First-principles data

* tetragonal titanium beryllide: r²SCAN+rVV10 density 2.33 g/cm³, energy above competing phases -2 meV/atom, cohesive energy 4.12 eV/atom, states at Fermi level 0.22 per eV per atom; vs measured: density = 2.25 g/cm³ (D2b)